- MgZnSe<sub>2</sub> in P-4m2, no. 115, H<sub>i</sub> center: HSE06 hybrid DFT (-/+) CTL above the VBM 1.88 eV, (-/+) CTL below the CBM 1.06 eV
- CuCdGaS<sub>3</sub> in Cm, no. 8, Tm<sub>Cd</sub> center: r2SCAN with HSE06 band edges (remark: 4f levels left out) (0/+) CTL above the VBM 1.39 eV, (0/+) CTL below the CBM 0.02 eV
- MgBeS<sub>2</sub> in I-42d, no. 122, V<sub>Mg</sub> center: HSE06 hybrid DFT (0/2+) CTL above the VBM 1.04 eV, (0/2+) CTL below the CBM 3.14 eV, (2-/0) CTL above the VBM 1.75 eV, (2-/0) CTL below the CBM 2.43 eV
- AgCuO<sub>2</sub> in C2/m, no. 12, Cl<sub>O</sub> center: HSE06 hybrid DFT (0/+) CTL above the VBM 0.00 eV, (0/+) CTL below the CBM 0.89 eV
- wurtzite gallium nitride, Ge<sub>Ga</sub>–C<sub>Ga</sub>: r2SCAN meta-GGA (+/2+) CTL above the VBM 1.95 eV
- Ga<sub>8</sub>SbAs<sub>7</sub> in F-43m, no. 216, Si<sub>Ga</sub> center, site 16e at 0.13 0.13 0.13: r2SCAN with HSE06 band edges (0/+) CTL above the VBM 0.91 eV, (0/+) CTL below the CBM 0.01 eV
- Ag<sub>2</sub>CdSiTeSe<sub>3</sub> in Cm, no. 8, N<sub>Te</sub> center: r2SCAN+rVV10 with HSE06 band edges (-/0) CTL above the VBM 0.10 eV, (-/0) CTL below the CBM 1.11 eV
- Mo2SeS3 in P3m1, Mo vacancy, site 1b at 1/3 2/3 0.49: HSE06 hybrid DFT (-/0) CTL above the VBM 0.56 eV, (-/0) CTL below the CBM 0.61 eV
- diamond cubic silicon, N<sub>i</sub>–As<sub>Si</sub>: HSE06 hybrid DFT (0/2+) CTL above the VBM 0.16 eV, (0/2+) CTL below the CBM 0.98 eV
- ZnBe<sub>3</sub>Te<sub>4</sub> in P-43m, no. 215, Zn<sub>Te</sub> center: HSE06 hybrid DFT (2-/-) CTL above the VBM 2.52 eV, (2-/-) CTL below the CBM 0.19 eV
- Be<sub>2</sub>TeSe in I-42d, no. 122, F<sub>Te</sub> center: HSE06 hybrid DFT (-/+) CTL above the VBM 2.22 eV, (-/+) CTL below the CBM 0.73 eV
- Ca<sub>3</sub>InP<sub>3</sub> in Pnma, no. 62, Li<sub>Ca</sub> center, site 4c at 0.27 0.25 0.29: DD-RSH-CAM (remark: further charges may be stable) (-/0) CTL above the VBM 0.12 eV, (-/0) CTL below the CBM 1.70 eV
- monoclinic ZrO2 in P21/c, Ca on Zr's site next to Ge on Zr's site: PBE0 (4-/2-) CTL above the VBM 4.53 eV
- Bi<sub>4</sub>V<sub>2</sub>O<sub>11</sub> in P-1, no. 2, Eu<sub>Bi</sub> center, site 2i at 0.25 0.47 0.66: r2SCAN with HSE06 band edges (-/0) CTL above the VBM 2.22 eV, (-/0) CTL below the CBM 1.08 eV
- Mg<sub>2</sub>InPN<sub>4</sub> in Pmn2<sub>1</sub>, no. 31, Sn<sub>In</sub> center: DD-RSH-CAM (remark: further charges may be stable) (0/+) CTL above the VBM 3.50 eV, (0/+) CTL below the CBM 0.41 eV, (-/0) CTL above the VBM 3.74 eV, (-/0) CTL below the CBM 0.17 eV
- CsOH·3H<sub>2</sub>O in P2<sub>1</sub>/c, no. 14, V<sub>O</sub> center, site 4e at 0.3 0.53 0.11: HSE06 hybrid DFT (remark: further charges may be stable) (0/2+) CTL above the VBM 4.07 eV, (0/2+) CTL below the CBM 2.44 eV